Calculated properties

According to r²SCAN, alpha-NaFeO2-type HfN₂Sr (space group No. 166) has a bulk over shear modulus of 1.36, a longitudinal sound speed of 6.23 km/s, a transverse sound speed of 3.80 km/s, a mean sound speed of 4.19 km/s, a Debye temperature of 515 K and a minimum lattice thermal conductivity of 1.3 W/(m K).
At the r²SCAN level, CaNiGe (space group C2/m) shows an absorption of a small sphere in water (400 to 700 nm) of 24 μm²/μm³ and an absorption of a small sphere in water (700 to 1350 nm) of 6.6 μm²/μm³.
According to r2SCAN+rVV10, SeTeV (space group No. 2) has a mean Bader charge (V) of 1.26 e, a mean Bader charge (Te) of -0.48 e and a mean Bader charge (Se) of -0.78 e.
At the r²SCAN level, Ge₂S₃SnY₆ (space group No. 12) shows an elastic constant (C11) of 153 GPa, an elastic constant (C12) of 34.1 GPa, an elastic constant (C13) of 23.8 GPa, an elastic constant (C22) of 118 GPa, an elastic constant (C23) of 62.3 GPa and an elastic constant (C33) of 129 GPa.
According to r2SCAN+rVV10, S₂TeV (space group No. 10) has a sizes of spin moments (with spin-orbit coupling, V) of 0.85 μB and a net spin moment (with spin-orbit coupling) of 0.79 μB per formula unit.
At the r²SCAN level, AlRuTaV (space group No. 216) shows a formation energy of -0.56 eV per atom.
At the r²SCAN level, MnRh3Zn3 (space group R-3m) shows a computed band gap of 0.00 eV.
According to r²SCAN, InPtRhZr (space group No. 216) has a volume of 17.5 Å³ per atom.
At the r2SCAN+rVV10 level, Cs3Tl2I2Br5 (space group I4/mmm) shows a daylight through a 10 nm film of 79 %, a width of hyperbolic range of 0.20 eV and a mean interband ε2 from 800 to 2500 nm of 1.9.
According to r2SCAN+U+rVV10, Cl₇Cr₂Tl₃ (space group No. 139) has a formation energy of -1.26 eV per atom.
According to r²SCAN, GaRh₂Ta (space group No. 139) has an absorption of a small sphere in water (400 to 700 nm) of 8.0 μm²/μm³ and an absorption of a small sphere in water (700 to 1350 nm) of 4.2 μm²/μm³.
According to r2SCAN+rVV10, Ce₂Na₃NpTe₆ (space group No. 12) has a nearest neighbours (Np–Te) of 3.17 Å, a nearest neighbours (Ce–Te) of 3.19 Å and a nearest neighbours (Na–Te) of 3.24 Å.